compound; case; functional; Voronoi spin population of the atom [electrons]
diamond cubic Si; Pt_Si–Cᵢ, charge +1, spin 1/2, about Cs symmetry, nucleus: Si with 1 C at 1.81 Å, 3 Si at 2.34 to 2.44 Å and 1 Pt at 2.45 Å, 1.81 Å from the atom with the most spin; r2SCAN on HSE06 geometries; 0.007